Computed values

* NaNbS6(0 2 1) slab in Cc: r²SCAN+rVV10 surface energy 0.26 J m⁻²